DFT results

[r2SCAN+rVV10] amorphous HfO2 with 6.7 OH/nm², reaction O-H* + InCp → O-In* + CpH (InCp = (cyclopentadienyl)indium) at a full inhibitor layer of (dimethylamino)trimethylsilane (bound by SiMe3(NMe2) + H* → SiC3H9* + C2H7N; 2.5 per nm²), 1.19 nm² cell (remark: not checked against measurements; one patch of a glass that a learned potential made): transition-state energy referenced to the reactants at infinite separation = 0.56 eV, reaction barrier from the adsorbed state = 1.23 eV, shift of the transition-state energy by the inhibitor, inhibited less uninhibited surface, each at its best site = 0.66 eV, energy change of reaction from isolated reactants to adsorbed products = -0.38 eV, ΔE, separated reactants → separated products = 0.13 eV
[rev-vdW-DF2//r2SCAN+rVV10] clean W(110), reaction Mo(C6H6)2 → C12H11Mo* + H* (by C-H scission) at a full inhibitor layer of aniline (bound by aniline → C6H6N* + ½ H2; 2.7 per nm²), 1.48 nm² cell (remark: not checked against measurements; a structure isn't fully relaxed; the inhibitors move aside, over an unknown barrier): transition-state energy referenced to the reactants at infinite separation = 0.71 eV, shift of the transition-state energy by the inhibitor, inhibited less uninhibited surface, each at its best site = 3.90 eV, energy change of reaction from isolated reactants to adsorbed products = -0.30 eV
[rev-vdW-DF2//r2SCAN+rVV10] amorphous SiO2 with 4.1 OH per nm², reaction [C7H5O2]* + HfCl4 → Cl* + [C7H5O2]HfCl3 at a full inhibitor layer of benzoic acid (bound by PhCOOH + OH* → C7H5O2* + H2O; 3.4 per nm²), 1.45 nm² cell (remark: not checked against measurements; one patch of a glass that a learned potential made; the slab has a lower form): energy change of reaction from isolated reactants to adsorbed products = -0.29 eV, ΔE, separated reactants → separated products = 0.28 eV
[transition-state theory on r2SCAN+rVV10] clean Cu(111), reaction [C8H18O3P]* + Ru(tmm)(CO)3 → [C8H18O3P]Ru(tmm)(CO)2* + CO (Ru(tmm)(CO)3 = tricarbonyl(trimethylenemethane)ruthenium) at a full inhibitor layer of octylphosphonic acid (bound by OctPO3H2 → PC8H18O3* + ½ H2; 5.4 per nm²), 1.48 nm² cell, gas at 10 Pa (remark: not checked against measurements; an inhibitor lifts off the surface, over an unknown barrier; from a constrained structure, not a true saddle; with estimated vibrations): log10 of the frequency factor for reaction of the adsorbed molecule in s⁻¹ at 250 °C = 12.6, log10 of the surface reaction rate constant relative to the adsorbed state, k in s⁻¹, T = 250 °C = -49.1
[transition-state theory on optB88-vdW//r2SCAN+rVV10] pristine TiN(100), reaction Ru(EtCp)2 → C14H17Ru* + H* (by C-H scission, on the surface's metal atoms; Ru(EtCp)2 = bis(ethylcyclopentadienyl)ruthenium) at a full inhibitor layer of butanoic acid (bound by nPrCOOH → C4H7O2* + ½ H2; 5.6 per nm²), 1.78 nm² cell, gas at 10 Pa (remark: not checked against measurements; from a constrained structure, not a true saddle; the final products' energy is unknown; with estimated vibrations): log10 of the site-normalised net rate (s⁻¹) at 150 °C, parallel reactions not considered = -47.0, log10 of the site-normalised net rate (s⁻¹) at 250 °C, parallel reactions not considered = -38.2, log10 of the site-normalised net rate (s⁻¹) at 350 °C, parallel reactions not considered = -32.2
[transition-state theory on optB88-vdW//r2SCAN+rVV10] clean Ru(0001), bis(ethylcyclopentadienyl)manganese adsorbed, 1.01 nm² cell (remark: not checked against measurements; crowded by its periodic images; the adsorbed molecule has a nearly broken bond; the gas's spin state is unsure): Arrhenius activation energy Ea,des for desorption of the intact molecule, T = 250 °C = 4.14 eV, log10 of the molecular desorption rate constant in s⁻¹ at 150 °C = -27.7, log10 of the molecular desorption rate constant in s⁻¹ at 250 °C = -18.2, log10 of the molecular desorption rate constant in s⁻¹ at 350 °C = -11.8, log10 of the molecular desorption rate constant in s⁻¹ at 450 °C = -7.2
[optB88-vdW//r2SCAN+rVV10] β-Si3N4(0001) with 6.0 OH and 6.0 NH per nm², carrying the product of O-H* + Mo(C6H6)2 → O-Mo(C6H6)(C6H6·H)*, reaction Mo(C6H6)(C6H6·H)* + H2 → MoH(C6H6)(C6H6·H)* + H* (with that H on an atom that held the fragment), 1.50 nm² cell (remark: not checked against measurements; a higher saddle may lie on the way; a lower path may exist; the slab has a lower form): reaction barrier from the adsorbed state = 0.94 eV, transition-state energy referenced to the reactants at infinite separation = 0.83 eV
[optB88-vdW//r2SCAN+rVV10] amorphous Al2O3 with 7.2 OH/nm², tris(acetylacetonato)ruthenium adsorbed, 2.22 nm² cell (remark: not checked against measurements; a lower, reacted state exists; one patch of a glass that a learned potential made; the slab has a lower form): molecular adsorption energy (negative if bound) = -1.82 eV
[transition-state theory on rev-vdW-DF2//r2SCAN+rVV10] clean Mo(110), MoO2Br2 adsorbed on a full inhibitor layer of butanethiol (bound by BuSH → C4H9S* + ½ H2; 5.9 per nm²), 1.54 nm² cell (remark: not checked against measurements; it binds more strongly between the inhibitors; rates may be too high at low temperature; the adsorbed precursor is ionized, so this holds only at about one per cell; with estimated vibrations): Arrhenius activation energy Ea,des for desorption of the intact molecule, T = 400 °C = 0.53 eV, log10 of the molecular desorption rate constant in s⁻¹ at 250 °C = 11.8, log10 of the molecular desorption rate constant in s⁻¹ at 400 °C = 13.0
[transition-state theory on optB88-vdW//r2SCAN+rVV10] clean c-TaN(100), distorted, reaction Hf(NEtMe)4 → C12H31HfN4* + H* (by C-H scission, on the surface's metal atoms; Hf(NEtMe)4 = tetrakis(ethylmethylamido)hafnium), 1.54 nm² cell, gas at 10 Pa (remark: r2SCAN+rVV10 missed its lab check on sticking probabilities; a structure isn't fully relaxed; its electronic state is in doubt; the ideal slab's distortion is peculiar to this cell; with estimated vibrations): log10 of the site-normalised net rate (s⁻¹) at 150 °C, parallel reactions not considered = 1.0, log10 of the site-normalised net rate (s⁻¹) at 250 °C, parallel reactions not considered = 3.2, log10 of the site-normalised net rate (s⁻¹) at 350 °C, parallel reactions not considered = 4.0, log10 of the site-normalised net rate (s⁻¹) at 450 °C, parallel reactions not considered = 4.0
[ωB97M-V//r2SCAN+rVV10] hydroxylated hexagonal La2O3(0001), with 10.0 OH per nm², reaction O-H* + HfCl4 → O-HfCl3* + HCl at a full inhibitor layer of aniline (bound by aniline + OH* → C6H6N* + H2O; 3.3 per nm²), 1.20 nm² cell (remark: not checked against measurements; from a constrained structure, not a true saddle; the slab has a lower form; the surface has many forms, and lower ones may exist): transition-state energy referenced to the reactants at infinite separation = 0.56 eV, reaction barrier from the adsorbed state = 1.51 eV, shift of the transition-state energy by the inhibitor, inhibited less uninhibited surface, each at its best site = 3.19 eV